DFT results

Compound & Space group & System & Theory & Remark & Result \\
\hline
AlGaSb$_{2}$ & #115 & Pd interstitial (Pd$_\text{i}$), atomically ordered alloy, each species in equilibrium with its pure elemental phase & rev-vdW-DF2 with HSE06 band edges & a lower state may be missing; not checked against measurements & formation energy with the Fermi level at midgap 0.40 eV; stable charge state q at midgap E$_{F}$ 0.00 e \\
CuAu-ordered AlGaAs$_{2}$ & #115 & Ir substitutional on Ga (IrGa), atomically ordered alloy, each species in equilibrium with its pure elemental phase & HSE06 & a hybrid suits this metal reservoir poorly; not checked against measurements & formation energy with the Fermi level at midgap 2.52 eV; stable charge state q at midgap E$_{F}$ 0.00 e; E$_{form}$ at the VBM (q = +2) 1.72 eV; E$_{form}$ at the VBM (q = +1) 1.90 eV; E$_{form}$ at the VBM (q = 0) 2.52 eV; E$_{form}$ at the VBM (q = -1) 3.53 eV \\
HfO2 & P42/nmc & Co on Hf's site, with the pure elements as reservoirs & HSE06 & a hybrid suits this metal reservoir poorly; not checked against measurements & formation energy with the Fermi level at midgap 6.24 eV; stable charge state q at midgap E$_{F}$ -2 e; E$_{form}$ at the VBM (q = +5) 1.15 eV; E$_{form}$ at the VBM (q = -1) 10.48 eV; E$_{form}$ at the VBM (q = -2) 12.58 eV; E$_{form}$ at the VBM (q = -4) 23.63 eV \\
alpha-Ga2O3 & R-3c & Co on Ga's site, with the pure elements as reservoirs & rev-vdW-DF2 with HSE06 band edges & not checked against measurements & formation energy with the Fermi level at midgap 2.26 eV; stable charge state q at midgap E$_{F}$ 0.00 e \\
rhombohedral AlLaO$_{3}$ & - & Nb substitutional on Al (NbAl), Δμ$_{i}$ = 0 for all elements, relative to the elemental phases & HSE06 & a hybrid suits this metal reservoir poorly; not checked against measurements & formation energy with the Fermi level at midgap 0.95 eV; stable charge state q at midgap E$_{F}$ 2 e; E$_{form}$ at the VBM (q = +2) -4.53 eV; E$_{form}$ at the VBM (q = +1) -0.59 eV; E$_{form}$ at the VBM (q = 0) 3.90 eV; E$_{form}$ at the VBM (q = -1) 8.95 eV \\
1T-HfS$_{2}$ & #164 & Fe interstitial (Fe$_\text{i}$), Δμ$_{i}$ = 0 for all elements, relative to the elemental phases & HSE06 & a lower state may be missing; a hybrid suits this metal reservoir poorly; not checked against measurements & formation energy with the Fermi level at midgap -1.07 eV; stable charge state q at midgap E$_{F}$ 2 e; E$_{form}$ at the VBM (q = +2) -2.94 eV; E$_{form}$ at the VBM (q = +1) -1.46 eV; E$_{form}$ at the VBM (q = 0) 0.33 eV \\
Ge$_{4}$SeS$_{3}$ & #2 & P substitutional on Se (PSe), atomically ordered alloy, each species in equilibrium with its pure elemental phase & r2SCAN+rVV10 with HSE06 band edges & not checked against measurements & formation energy with the Fermi level at midgap 0.80 eV; stable charge state q at midgap E$_{F}$ -1 e \\
luzonite AlGa$_{3}$As$_{4}$ & #215 & Nb substitutional on Ga (NbGa), atomically ordered alloy, each species in equilibrium with its pure elemental phase & HSE06 & a hybrid suits this metal reservoir poorly; not checked against measurements & formation energy with the Fermi level at midgap 1.74 eV; stable charge state q at midgap E$_{F}$ 0.00 e; E$_{form}$ at the VBM (q = +1) 1.33 eV; E$_{form}$ at the VBM (q = 0) 1.74 eV \\
Al$_{3}$YN$_{4}$ & #8 & Gd substitutional on Y (GdY), atomically ordered alloy, each species in equilibrium with its pure elemental phase & HSE06 & a hybrid suits this metal reservoir poorly; the guest's 4f shell is frozen; not checked against measurements & formation energy with the Fermi level at midgap 0.53 eV; stable charge state q at midgap E$_{F}$ 0.00 e; E$_{form}$ at the VBM (q = 0) 0.53 eV \\
GaSb-I & - & Gd substitutional on Ga (GdGa), Δμ$_{i}$ = 0 for all elements, relative to the elemental phases & rev-vdW-DF2 with HSE06 band edges & an unsure finite-size correction; the guest's 4f shell is frozen; not checked against measurements & formation energy with the Fermi level at midgap -0.09 eV; stable charge state q at midgap E$_{F}$ 0.00 e \\
cubic BAs & #216 & Ba substitutional on B (BaB), Δμ$_{i}$ = 0 for all elements, relative to the elemental phases & r2SCAN with HSE06 band edges & not converged with the cell's size; not checked against measurements & formation energy with the Fermi level at midgap 7.27 eV; stable charge state q at midgap E$_{F}$ 0.00 e \\
wurtzite CdSe & P63mc & interstitial Au, with the pure elements as reservoirs & HSE06 & a lower state may be missing; not checked against measurements & formation energy with the Fermi level at midgap 1.01 eV; stable charge state q at midgap E$_{F}$ 1 e; E$_{form}$ at the VBM (q = +1) 0.21 eV \\
B-Nb$_{2}$O$_{5}$ & #15 & Ba substitutional on Nb (BaNb), Δμ$_{i}$ = 0 for all elements, relative to the elemental phases & r2SCAN with HSE06 band edges & not converged with the cell's size; not checked against measurements & formation energy with the Fermi level at midgap 6.26 eV; stable charge state q at midgap E$_{F}$ -1 e \\
orthorhombic Sb2Se3 & Pnma & Ge on Se's site, on the 4c site with 3 Sb neighbours at a mean 2.87 Å, with the pure elements as reservoirs & HSE06 & not checked against measurements & formation energy with the Fermi level at midgap 1.52 eV; stable charge state q at midgap E$_{F}$ 0.00 e; E$_{form}$ at the VBM (q = +4) -0.88 eV; E$_{form}$ at the VBM (q = +2) 0.20 eV; E$_{form}$ at the VBM (q = 0) 1.52 eV; E$_{form}$ at the VBM (q = -2) 3.60 eV \\
AlInP$_{2}$ & #115 & Ag substitutional on Al (AgAl), Δμ$_{i}$ = 0 for all elements, relative to the elemental phases & HSE06 & not checked against measurements & formation energy with the Fermi level at midgap 2.89 eV; stable charge state q at midgap E$_{F}$ -2 e; E$_{form}$ at the VBM (q = 0) 3.69 eV; E$_{form}$ at the VBM (q = -1) 4.18 eV; E$_{form}$ at the VBM (q = -2) 5.16 eV \\
InAl3As4 & P-43m & W on Al's site, an ordered alloy, with the pure elements as reservoirs & rev-vdW-DF2 with HSE06 band edges & not checked against measurements & formation energy with the Fermi level at midgap 4.10 eV; stable charge state q at midgap E$_{F}$ 1 e \\